r2SCAN+SOC run on Au2Nb (space group P6/mmm, #191), point defect Al_Nb, 1 out of 9 (remark: doubtful) finished: ΔE_sub = 0.8 eV
mBEEF run on Au2Rb4O (space group C2/m, #12), (010)-oriented surface, film 10.8 angstroms in thickness (remark: doubtful: it includes the strain energy of another functional's geometry) finished: surface formation energy = 0.2 J m⁻²
PET-MAD-S 1.6 (machine-learned potential) run on MgLa3Al2 (space group P4/mmm), (110) surface, 5.3 Å film finished: surface formation energy = 0.9 J m⁻²
PBEsol run on Li8TeSe3O16 (space group P2, #3) finished: polycrystalline shear wave velocity = 3.344 km/s, θD from the mean sound velocity = 512.8 K
optB88-vdW run on ordered Cd0.8Hg0.2S0.2Te0.8 (space group R3m, #160), point defect Br_S, 1 out of 4 finished: ΔE_sub = -0.1 eV
HSE06 run on Cu3NiPt2 (space group C2/m, #12), (100)-oriented surface, film 3.9 angstroms in thickness finished: density of states within about 0.2 eV of the Fermi energy = 0.519 states/eV per atom
PET-OMat-S (machine-learned potential) run on Cu5IrZr6 (space group Cmmm, #65) finished: mean atomic volume = 18 Å^3/atom
r2SCAN run on AlGa2 (space group P4/mmm, #123), (001)-oriented surface, film 12.2 angstroms in thickness (remark: doubtful) finished: density of states within about 0.2 eV of the Fermi energy = 0.316 states/eV per atom
r2SCAN run on AgMg2Sr (space group Cmcm, #63), (001)-oriented surface, film 12.6 angstroms in thickness finished: avg. NN distance rNN = 2.923 Å, separation of the film's two opposite outermost atomic planes = 11.44 Å, min. internuclear distance = 2.777 Å
HSE06+D3(BJ) run on 4H-SnS2, point defect Bi_S (site 2 of 2), 1 out of 16 finished: calculated energy gap between occupied and unoccupied states = 0.000 eV
r2SCAN run on AlPd2Y2 (space group P4/mbm, #127), (100)-oriented surface, film 11.1 angstroms in thickness finished: density of states within about 0.2 eV of the Fermi energy = 0.606 states/eV per atom
vdW-DF3-opt2 run on LaSb, (110) slab, thickness ≈ 15 Å (remark: doubtful) finished: workfunction = 3.7 eV
PBEsol run on AuIrBa2Ge (space group P4/nmm, #129), (110)-oriented surface, film 6.5 angstroms in thickness finished: avg. NN distance rNN = 2.893 Å, separation of the film's two opposite outermost atomic planes = 5.239 Å, min. internuclear distance = 2.452 Å
r2SCAN+SOC run on Sc5TiAs6 (space group C2/m), (010) surface, 5.7 Å film finished: workfunction = 3.8 eV
TASK run on CdZnCaTeO6 (space group R3, #146) finished: CBM effective mass = 0.39 mₑ
r2SCAN run on InRh2Mn (space group P4/mmm, #123), with -1% equibiaxial strain applied parallel to (001) finished: density of states within about 0.4 eV of the Fermi energy = 0.528 states/eV per atom, near-EF spin polarization = 54.74 %, maximum spin magnetic moment on a single atom = 3.988 μB
PBEsol run on ScCo4Sn2Ge4 (space group I-42m) finished: elastic constant C33 = 232.4 GPa, elastic constant C44 = 71.19 GPa, isotropic Poisson ratio (VRH) = 0.301, longitudinal sound velocity vl (polycrystalline) = 5.355 km/s, polycrystalline shear wave velocity = 2.856 km/s, θD from the mean sound velocity = 379.5 K
PBEsol run on CaRuB (space group P4/nmm) finished: mean atomic volume = 21 Å^3/atom
r2SCAN+D3(BJ)-ATM run on SnHf5Sb2 (space group C2/c, #15), point defect Ge_Sn, 1 out of 4 finished: ΔE_sub = -0.9 eV
HSE06 run on Al3In4As6Sb (space group Cm, #8), point defect V_In^× (site 1 of 4), relative to the pure elements, supercell of 42 atoms (remark: doubtful: it includes the strain energy of another functional's geometry) finished: formation energy = 4.2 eV
r2SCAN run on Ba2Ir2BSn2 (space group C2/m, #12), point defect Sb_Sn, 1 out of 8 finished: lattice parameter along the a axis = 12.43 Å, length of lattice vector b = 4.586 Å, c lattice constant = 8.154 Å, average distance from the dopant site to its 3 nearest neighbors = 2.641 Å, change in cell volume per atom = 0.015 %
r2SCAN run on ScOF (space group P4_12_12, #92), point defect Cl_O, with 25% chlorine finished: lattice parameter along the a axis = 5.187 Å, c lattice constant = 6.483 Å, average distance from the dopant site to its 3 nearest neighbors = 2.548 Å, change in cell volume per atom = 14.14 %
r2SCAN run on ScBiRu2O6 (space group R3), neutral Ru vacancy (site 1 of 2), 30-atom cell (remark: doubtful: the average over energy may be far from the value at the Fermi level itself, and can even change the other way) finished: density of states within about 0.4 eV of the Fermi energy = 0.652 states/eV per atom
vdW-DF-cx run on SnIn13P8As4Sb2 (space group C2, #5) finished: calculated energy gap between occupied and unoccupied states = 0.000 eV
HSEsol run on Cu3Ti4 (space group P6/mmm, #191) finished: calculated energy band gap = 0.0 eV
r2SCAN run on MoRh5Ga4 (space group P4/mmm) finished: density of states within about 0.2 eV of the Fermi energy = 0.444 states/eV per atom
r2SCAN+rVV10 run on ordered Hf0.5Zr0.5Sb0.5As0.5 (space group P-6m2, #187), point defect V_Hf^×, relative to the pure elements, supercell of 32 atoms (remark: doubtful: it includes the strain energy of another functional's geometry) finished: formation energy = 2.3 eV
HISS run on GaPt3Fe (space group C2/c, #15), (100)-oriented surface, film 6.5 angstroms in thickness finished: density of states within about 0.2 eV of the Fermi energy = 0.280 states/eV per atom, maximum spin magnetic moment on a single atom = 3.686 μB
r2SCAN+SOC run on GaZn3Ag4Ba2 (space group C222, #21), point defect Li_Ag (site 1 of 3), 1 out of 12 (remark: doubtful: it includes the strain energy of another functional's geometry) finished: ΔE_sub = 0.2 eV
SOGGA run on AlMnNb6 (space group Pm-3, #200), point defect Cr_Mn, 1 out of 4 finished: ΔE_sub = 0.4 eV
PBEsol+D3(BJ) run on Ga2InTeSe2 (space group P3m1, #156), point defect P_Te (site 2 of 2), 1 out of 8 (remark: doubtful: it includes the strain energy of another functional's geometry) finished: ΔE_sub = 0.9 eV
LDA run on SnAuMg4 (space group R-3m, #166), point defect Mn_Mg (10-fold site), 1 out of 16 (remark: doubtful) finished: total spin magnetic moment of the cell = 3.731 μB